First-principles data

(010) orthorhombic MgSiN2 surface (Pna21), 9.7 Å thick film; PBEsol; ionization energy: 5.54 eV
(11-20) InGaN2 surface (R3m), 10.2 Å thick film; PBE; ionization energy: 5.28 eV